Simulation summary

## Au (R$\bar{3}$m)
GAM results
electronic DOS in a window of about ±0.2 eV centered on the Fermi energy: 0.290 states/eV per atom
Fermi-surface average of v$_F$: 13.28 10⁵ m/s
orientationally averaged unscreened plasma frequency: 8.658 eV
basal-plane Drude plasma energy ħω_p: 8.710 eV
ω$_p$ ∥ c: 8.553 eV
product of resistivity and electron mean free path, averaged over directions: 8.952 10⁻¹⁶ Ω m²
experiment: Au (Fm-3m): plasma energy 9.06 eV (Drude fit to measured dielectric function), plasma energy 9.1 eV (Drude model parameter), plasma energy 9.03 eV

## Pd$_2$Nb (I4/mmm)
optB88-vdW results
electronic DOS in a window of about ±0.2 eV centered on the Fermi energy: 0.734 states/eV per atom
Fermi-surface average of v$_F$: 3.223 10⁵ m/s

## VZr (P4/nmm)
HSE03 results
electronic DOS in a window of about ±0.2 eV centered on the Fermi energy: 0.763 states/eV per atom
Fermi-surface average of v$_F$: 3.418 10⁵ m/s

## ZnPtAgHf (I$\bar{4}$m2)
DFT (LDA) results
electronic DOS in a window of about ±0.2 eV centered on the Fermi energy: 0.523 states/eV per atom
Fermi-surface average of v$_F$: 5.091 10⁵ m/s

## Al$_5$RhTi (P4/mmm)
DFT-PBEsol results
electronic DOS in a window of about ±0.2 eV centered on the Fermi energy: 0.392 states/eV per atom
Voigt–Reuss–Hill shear modulus: 68.89 GPa
Hill Young's modulus E$_H$: 173.8 GPa
elastic stiffness coefficient c$_{11}$: 224.4 GPa
elastic stiffness coefficient c$_{12}$: 50.70 GPa
elastic stiffness coefficient c$_{13}$: 81.40 GPa

## Ru$_3$Ta$_2$Hf (P4/mmm), on the lattice of HfZr2Ru3
optB88-vdW results
electronic DOS in a window of about ±0.2 eV centered on the Fermi energy: 1.281 states/eV per atom

## Ba2HfTiRh2As4 (C222), on the lattice of Ba2HfTiRh2P4
r²SCAN+SOC results
electronic DOS in a window of about ±0.2 eV centered on the Fermi energy: 0.394 states/eV per atom

## Ti4SeS (P-6m2)
PBEsol+SOC results
remark: doubtful: the average over energy may be far from the value at the Fermi level itself, and can even change the other way
electronic DOS in a window of about ±0.2 eV centered on the Fermi energy: 0.664 states/eV per atom